{"compound": "bare ruthenium(0001)", "system": "reaction triazole → C2H2N3* + H* (by C-H scission; triazole = 1,2,4-triazole), in-plane cell area 1.01 nm², pressure of the gas 10 Pa", "method": "transition-state theory on rev-vdW-DF2//r2SCAN+rVV10", "remark": "this method missed its lab check on sticking probabilities", "Arrhenius activation energy of the reaction from the adsorbed state (250 °C) [eV]": 0.28, "log10 of the rate constant of the reaction from the adsorbed state in s⁻¹ (250 °C)": 11.0, "log10 of the reverse rate constant in s⁻¹ (250 °C)": 2.1, "log10 of the reaction probability per collision (250 °C)": 0.0}
{"compound": "bare W(110)", "system": "reaction HfCpCl3 → Hf(C5H5)Cl2* + Cl* (HfCpCl3 = trichloro(cyclopentadienyl)hafnium) at a full inhibitor layer of butanethiol (bound by BuSH → C4H9* + S* + ½ H2; 2.7 per nm²), less one molecule per cell,, 1.48 nm² cell, gas at 10 Pa", "method": "transition-state theory on r2SCAN+rVV10", "remark": "not checked against measurements; with estimated vibrations", "Arrhenius activation energy of the reaction from the adsorbed state (250 °C) [eV]": 0.41, "log10 of the prefactor of the reaction from the adsorbed state in s⁻¹ (250 °C)": 13.1, "log10 of the rate constant of the reaction from the adsorbed state in s⁻¹ (250 °C)": 9.2, "log10 of the reverse rate constant in s⁻¹ (250 °C)": 8.6, "log10 of the forward rate per site in s⁻¹, ignoring the reverse reaction (250 °C)": 4.1}
{"compound": "amorphous Al2O3 with 7.2 OH per nm²", "system": "reaction [C2H5O]* + Mo(NtBu)2(NMe2)2 → NMe2* + [C2H5O]Mo(NtBu)2(NMe2) (Mo(NtBu)2(NMe2)2 = bis(tert-butylimido)bis(dimethylamido)molybdenum) at a full inhibitor layer of ethanol (bound by EtOH + OH* → C2H5O* + H2O; 5.4 per nm²), less one molecule per cell,, 1.11 nm² cell, gas at 10 Pa", "method": "transition-state theory on r2SCAN+rVV10", "remark": "not checked against measurements; crowded by its periodic images; from a constrained structure, not a true saddle; one patch of a glass that a learned potential made; the constraint may raise the top; the slab has a lower form; with estimated vibrations", "Arrhenius activation energy of the reaction from the adsorbed state (250 °C) [eV]": 1.77, "log10 of the prefactor of the reaction from the adsorbed state in s⁻¹ (250 °C)": 8.1, "log10 of the rate constant of the reaction from the adsorbed state in s⁻¹ (250 °C)": -9.0}
{"compound": "amorphous SiO₂ with 4.1×10¹⁴ OH/cm²", "system": "reaction O-H* + HfCpCl3 → O-Hf(C5H5)Cl2* + HCl (HfCpCl3 = trichloro(cyclopentadienyl)hafnium) at a full inhibitor layer of bis(dimethylamino)dimethylsilane (bound by SiMe2(NMe2)2 + H* → SiC4H12N* + C2H7N; 2.1 per nm²), less one molecule per cell,, in-plane cell area 1.45 nm², pressure of the gas 10 Pa", "method": "transition-state theory on ωB97M-V//r2SCAN+rVV10", "remark": "not checked against measurements; one patch of a glass that a learned potential made; the reference layer relaxed to a lower form; the slab has a lower form; with estimated vibrations", "Arrhenius activation energy of the reaction from the adsorbed state (250 °C) [eV]": 0.55, "log10 of the rate constant of the reaction from the adsorbed state in s⁻¹ (250 °C)": 7.3, "log10 of the reverse rate constant in s⁻¹ (250 °C)": 8.2, "Arrhenius activation energy of desorption of the gaseous product (250 °C) [eV]": 0.22, "log10 of the rate constant of desorption of the gaseous product in s⁻¹ (250 °C)": 12.4, "log10 of the reaction probability per collision (250 °C)": -3.8}
{"compound": "pristine TiN(100)", "system": "reaction MoO2Cl2 → MoO2Cl* + Cl* at a full inhibitor layer of diethyl sulfide (bound by Et2S → C2H5S* + C2H5*; 2.2 per nm²), less one molecule per cell,, in-plane cell area 1.78 nm², pressure of the gas 10 Pa", "method": "transition-state theory on optB88-vdW//r2SCAN+rVV10", "remark": "not checked against measurements; from a constrained structure, not a true saddle; with estimated vibrations", "Arrhenius activation energy of the reaction from the adsorbed state (400 °C) [eV]": 1.24, "log10 of the rate constant of the reaction from the adsorbed state in s⁻¹ (400 °C)": 4.0, "log10 of the reverse rate constant in s⁻¹ (400 °C)": 7.2, "log10 of the forward rate per site in s⁻¹, ignoring the reverse reaction (400 °C)": 3.8}
{"compound": "amorphous Ta2O5 with 4.7 OH per nm²", "system": "reaction C2H3O2* + H2O → AcOH + OH* at a full inhibitor layer of acetic acid (bound by AcOH + OH* → C2H3O2* + H2O; 3.9 per nm²), 1.27 nm² cell, gas at 10 Pa", "method": "transition-state theory on rev-vdW-DF2//r2SCAN+rVV10", "remark": "r2SCAN+rVV10 missed its lab check on layers' densities and losses; includes a rearrangement of the surface; one patch of a glass that a learned potential made; the reference surface relaxed to a lower form; the slab has a lower form", "Arrhenius activation energy of the reaction from the adsorbed state (250 °C) [eV]": 0.09, "log10 of the rate constant of the reaction from the adsorbed state in s⁻¹ (250 °C)": 11.8}
{"compound": "bare molybdenum(110)", "system": "reaction thiophene → C4H4S* (with its ring open), in-plane cell area 1.12 nm², pressure of the gas 10 Pa", "method": "transition-state theory on optB88-vdW//r2SCAN+rVV10", "remark": "r2SCAN+rVV10 missed its lab check on sticking probabilities; the saddle may be that of another motion", "Arrhenius activation energy of the reaction from the adsorbed state (250 °C) [eV]": 0.04, "log10 of the rate constant of the reaction from the adsorbed state in s⁻¹ (250 °C)": 12.2, "log10 of the reverse rate constant in s⁻¹ (250 °C)": -1.4, "log10 of the reaction probability per collision (250 °C)": 0.0}
{"compound": "amorphous HfO₂ with 6.7×10¹⁴ OH/cm²", "system": "reaction [C3H7O]* + HfCp(NMe2)3 → NMe2* + [C3H7O]Hf(C5H5)(NMe2)2 (HfCp(NMe2)3 = (cyclopentadienyl)tris(dimethylamido)hafnium) at a full inhibitor layer of isopropanol (bound by iPrOH + OH* → C3H7O* + H2O; 5.0 per nm²), in-plane cell area 1.19 nm², pressure of the gas 10 Pa", "method": "transition-state theory on ωB97M-V//r2SCAN+rVV10", "remark": "not checked against measurements; from a constrained structure, not a true saddle; one patch of a glass that a learned potential made; with estimated vibrations", "Arrhenius activation energy of the reaction from the adsorbed state (250 °C) [eV]": 4.72, "log10 of the rate constant of the reaction from the adsorbed state in s⁻¹ (250 °C)": -37.3, "log10 of the reaction probability per collision (250 °C)": -48.9}
{"compound": "Si0.5Ge0.5(100)-(2×1), with one Cl on each dimer atom", "system": "reaction BCl3 → BCl2* + Cl* (with further changes of bonds, opening one of the surface's Si-Ge bonds), 1.22 nm² cell, gas at 10 Pa", "method": "transition-state theory on rev-vdW-DF2//r2SCAN+rVV10", "remark": "this method missed its lab check on sticking probabilities; one random arrangement of the alloy", "Arrhenius activation energy of the reaction from the adsorbed state (250 °C) [eV]": 1.71, "log10 of the rate constant of the reaction from the adsorbed state in s⁻¹ (250 °C)": -4.9, "log10 of the forward rate per site in s⁻¹, ignoring the reverse reaction (250 °C)": -14.7}
{"compound": "bare copper(111)", "system": "reaction RuO4 → RuO3* + O* at a full inhibitor layer of CF3COOH (bound by CF3COOH → C2O2F3* + ½ H2; 6.1 per nm²), less one molecule per cell,, in-plane cell area 1.48 nm², pressure of the gas 10 Pa", "method": "transition-state theory on r2SCAN+rVV10", "remark": "not checked against measurements; the inhibitors move aside, over an unknown barrier; with estimated vibrations", "Arrhenius activation energy of the reaction from the adsorbed state (250 °C) [eV]": 1.04, "log10 of the prefactor of the reaction from the adsorbed state in s⁻¹ (250 °C)": 13.2, "log10 of the rate constant of the reaction from the adsorbed state in s⁻¹ (250 °C)": 3.2, "log10 of the reverse rate constant in s⁻¹ (250 °C)": 9.0, "log10 of the forward rate per site in s⁻¹, ignoring the reverse reaction (250 °C)": 3.1}
{"compound": "(0001)-oriented 4H-SiC whose topmost Si atoms each carry one chemisorbed H", "system": "reaction Si-H* + RuCp2 → Si-Ru(C5H5)* + CpH (RuCp2 = bis(cyclopentadienyl)ruthenium), in-plane cell area 0.98 nm², pressure of the gas 10 Pa", "method": "transition-state theory on r2SCAN+rVV10", "remark": "this method missed its lab check on sticking probabilities; a higher saddle may lie on the way; on the hexagonally stacked one of this polytype's two terraces", "Arrhenius activation energy of the reaction from the adsorbed state (250 °C) [eV]": 3.06, "log10 of the prefactor of the reaction from the adsorbed state in s⁻¹ (250 °C)": 13.0, "log10 of the rate constant of the reaction from the adsorbed state in s⁻¹ (250 °C)": -16.5, "log10 of the reverse rate constant in s⁻¹ (250 °C)": 9.0, "log10 of the reaction probability per collision (250 °C)": -29.8}
{"compound": "amorphous Si3N4 with 4.3 NH2 and 4.3 NH per nm²", "system": "reaction N-H* + HfCp2Me2 → N-Hf(C5H5)2Me* + CH4 (HfCp2Me2 = bis(cyclopentadienyl)dimethylhafnium) at a full inhibitor layer of acetic acid (bound by AcOH + NH2* → C2H3O2* + NH3; 4.3 per nm²), less one molecule per cell,, 1.16 nm² cell, gas at 10 Pa", "method": "transition-state theory on r2SCAN+rVV10", "remark": "not checked against measurements; its edge-sharing tetrahedra may be unusually reactive; one patch of a glass that a learned potential made; the slab has a lower form; with estimated vibrations", "Arrhenius activation energy of the reaction from the adsorbed state (250 °C) [eV]": 1.55, "log10 of the prefactor of the reaction from the adsorbed state in s⁻¹ (250 °C)": 10.6, "log10 of the rate constant of the reaction from the adsorbed state in s⁻¹ (250 °C)": -4.4, "log10 of the reverse rate constant in s⁻¹ (250 °C)": -9.8, "log10 of the reaction probability per collision (250 °C)": -14.2}
{"compound": "model native oxide of Cu: Cu₂O(100), bridging OH coverage 5.6 per nm²", "system": "reaction Ru(EtCp)2 → C14H17Ru* + H* (by C-H scission, and then H2O leaves to the gas, taking the surface's OH with it; Ru(EtCp)2 = bis(ethylcyclopentadienyl)ruthenium), in-plane cell area 1.43 nm², pressure of the gas 10 Pa", "method": "transition-state theory on optB88-vdW//r2SCAN+rVV10", "remark": "r2SCAN+rVV10 missed its lab check on sticking probabilities", "Arrhenius activation energy of the reaction from the adsorbed state (250 °C) [eV]": 1.52, "log10 of the rate constant of the reaction from the adsorbed state in s⁻¹ (250 °C)": -1.2, "log10 of the reverse rate constant in s⁻¹ (250 °C)": 0.9, "log10 of the reaction probability per collision (250 °C)": -8.6}
{"compound": "clean CoSi₂(111) terminated by a Si-Co-Si trilayer", "system": "reaction SiMe3(NMe2) → C5H14NSi* + H* (by C-H scission; SiMe3(NMe2) = (dimethylamino)trimethylsilane), in-plane cell area 1.10 nm², pressure of the gas 10 Pa", "method": "transition-state theory on rev-vdW-DF2//r2SCAN+rVV10", "remark": "this method missed its lab check on sticking probabilities", "Arrhenius activation energy of the reaction from the adsorbed state (250 °C) [eV]": 0.52, "log10 of the rate constant of the reaction from the adsorbed state in s⁻¹ (250 °C)": 9.9, "log10 of the reverse rate constant in s⁻¹ (250 °C)": 8.7, "log10 of the reaction probability per collision (250 °C)": -1.6}
{"compound": "hydroxylated ZrO₂(-111) in the monoclinic phase, with 4.5 bridging OH/nm²", "system": "reaction Hf(NO3)4 → Hf(NO3)3* + NO3*, in-plane cell area 1.33 nm², pressure of the gas 10 Pa", "method": "transition-state theory on ωB97M-V//r2SCAN+rVV10", "remark": "r2SCAN+rVV10 missed its lab check on sticking probabilities; a higher saddle may lie on the way; includes a rearrangement of the surface; the adsorbed molecule has a nearly broken bond", "Arrhenius activation energy of the reaction from the adsorbed state (250 °C) [eV]": 0.86, "log10 of the rate constant of the reaction from the adsorbed state in s⁻¹ (250 °C)": 5.5, "log10 of the forward rate per site in s⁻¹, ignoring the reverse reaction (250 °C)": 4.0}
{"compound": "amorphous TiO₂ with 4.1×10¹⁴ OH/cm²", "system": "reaction O-H* + Ru(EtCp)2 → O-Ru(EtCp)* + EtCpH (Ru(EtCp)2 = bis(ethylcyclopentadienyl)ruthenium) at a full inhibitor layer of acetic acid (bound by AcOH + OH* → C2H3O2* + H2O; 4.1 per nm²), less one molecule per cell,, in-plane cell area 1.46 nm², pressure of the gas 10 Pa", "method": "transition-state theory on optB88-vdW//r2SCAN+rVV10", "remark": "not checked against measurements; an unconfirmed saddle; one patch of a glass that a learned potential made; with estimated vibrations", "Arrhenius activation energy of the reaction from the adsorbed state (250 °C) [eV]": 2.08, "log10 of the rate constant of the reaction from the adsorbed state in s⁻¹ (250 °C)": -7.3, "log10 of the reverse rate constant in s⁻¹ (250 °C)": 0.4, "log10 of the reaction probability per collision (250 °C)": -13.7}